Calculated properties

According to DFT (r2SCAN), a (110) slab of orthorhombic MgGeN₂ [Pna2₁, No. 33] (terminated by MgN over Mg) has a perpendicular relaxation of the outermost nitrogen atoms away from the slab's central plane of 0.15 Å and a perpendicular relaxation of the outermost magnesium atoms away from the slab's central plane of 0.11 Å. According to DFT (r2SCAN), a (001) slab of monoclinic YO(OH) (terminated by O over H) has a perpendicular relaxation of the outermost oxygen atoms away from the slab's central plane of 0.01 Å. At the DFT (r2SCAN) level, a (111̄) slab of MgH₄C₄O₆ [C2/c, No. 15] (terminated by MgH over 2 O) shows a perpendicular relaxation of the outermost hydrogen atoms away from the slab's central plane of -0.04 Å and a perpendicular relaxation of the outermost magnesium atoms away from the slab's central plane of -0.44 Å. According to DFT (r2SCAN), a (100) slab of YCuS₂ [Pnma, No. 62] (terminated by S over Y) has a perpendicular relaxation of the outermost sulfur atoms away from the slab's central plane of 0.02 Å. At the r2SCAN+rVV10 level, a (110) slab of PbSnTe₂ [P4/mmm, No. 123] (terminated by PbSnTe₂ over PbSnTe₂) shows a perpendicular relaxation of the outermost tin atoms away from the slab's central plane of -0.25 Å and a perpendicular relaxation of the outermost lead atoms away from the slab's central plane of -0.14 Å. At the DFT (r2SCAN) level, a (111) slab of CeRu₂B₂ [Fddd, No. 70] (terminated by Ce over B) shows a perpendicular relaxation of the outermost cerium atoms away from the slab's central plane of -0.07 Å. According to DFT (r2SCAN), the (01-12) surface of ZnRhF6 [R-3] (ending in F over 2 F) has a perpendicular relaxation of the outermost fluorine atoms away from the slab's central plane of 0.08 Å. At the r2SCAN+U+rVV10 level, a (101̄) slab of NH₄V(NH₃)O(PO₄) [P2₁, No. 4] (terminated by HO over N) shows a perpendicular relaxation of the outermost oxygen atoms away from the slab's central plane of -0.01 Å and a perpendicular relaxation of the outermost hydrogen atoms away from the slab's central plane of -0.30 Å. According to DFT (r2SCAN), the (111) surface of Heusler Co2FeGe [Fm-3m] (ending in half a plane of Fe over Co) has a perpendicular relaxation of the outermost iron atoms away from the slab's central plane of -0.20 Å. At the DFT (r2SCAN) level, a (011̄2) slab of nordenskiöldine (CaSn(BO₃)₂) (terminated by half a layer of O over B, O, half a layer of O and CaSn) shows a perpendicular relaxation of the outermost oxygen atoms away from the slab's central plane of -1.86 Å. At the DFT (r2SCAN) level, a (010) slab of SnGeO₄ [Cmmm, No. 65] (terminated by O over SnGeO₂) shows a perpendicular relaxation of the outermost oxygen atoms away from the slab's central plane of 0.07 Å. At the DFT (r2SCAN) level, a (100) slab of jeppeite (K₂Ti₆O₁₃) (terminated by half a layer of O over K) shows a perpendicular relaxation of the outermost oxygen atoms away from the slab's central plane of -0.18 Å.